First-principles data

Sr2AuN (R3m); PET-OMat-S (machine-learned potential); heat of formation -0.65 eV atom⁻¹
RuRh, (101̄1) thin film, about 9 Å thick ({20-21} on the underlying hexagonal axes); r2SCAN; work function Φ 4.66 eV
TaCr2 (Fd-3m), Mo substituting for Cr, 1 in 16; rMS-RPBEl; energy of substitution 0.28 eV
Zr₂VCu₃ (R3̄m); r2SCAN; electronic density of states near the Fermi level (within about 0.4 eV) 0.972 states/eV per atom; spin polarization near E_F -7.02 %; G_VRH 44.26 GPa; VRH Young's modulus 117.7 GPa; C11 167.2 GPa; C12 104.5 GPa
In₃Ga₃N₅As (Cm), sulfur atom occupying a nitrogen lattice site (site 4 of 5), 1 in 15; LDA; electronic density of states near the Fermi level (within about 0.4 eV) 0.109 states/eV per atom
LaRuFeP₂ (I4̄m2), (100) surface, 7.8 Å film; MACE-MPA-0 (machine-learned potential); surface energy per unit area 1.39 J/m²
Co2Cu2In2BiSb (Pm); LDA; cell volume per atom 16.4 A^3/atom
Ag₂HgBr₂I₂ (C2); HISS; calculated largest E_g near the Fermi energy 2.756 eV; calculated highest occupied to lowest unoccupied eigenvalue gap 2.756 eV
Sc₂ZnAl₃ (Pmm2), neutral scandium vacancy (next to 10 Al, 2 Sc and 2 Zn), 36-atom cell; TM; electronic density of states near the Fermi level (within about 0.4 eV) 0.526 states/eV per atom
Tl₂CrFeF₆ (I4/mmm); PBEsol+DMFT; maximum dynamically screened moment of a d shell in the paramagnetic state 3.923 μB; largest instantaneous d-shell magnetic moment 3.953 μB
Zr2Cu2GeSiP2 (P-4m2); vdW-DF2; electronic density of states near the Fermi level (within about 0.4 eV) 0.168 states/eV per atom
Cs₄CrTe₄ (I4̄2m), (110) surface, 21.2 Å film; HSE06; magnetization M 0.22 μB per atom
SrAgSi (P6₃/mmc), barium atom occupying a strontium lattice site, 1 in 8; MS-PBEl (remark: doubtful: it includes the strain energy of another functional's geometry); energy of substitution 0.13 eV
Zr₂PtNi₂ (P4/mbm), (100) surface, 10.3 Å film; vdW-DF3-opt1; electronic density of states near the Fermi level (within about 0.2 eV) 0.756 states/eV per atom
ZrTi₃C₂S₂ (P3m1), (112̄0) surface, 8.1 Å film; PBEsol; electronic density of states near the Fermi level (within about 0.2 eV) 0.491 states/eV per atom
NaCaP (F-43m); PET-OMat-S (machine-learned potential); lowest optical phonon frequency at Γ (imaginary shown as negative) 194.1 1/cm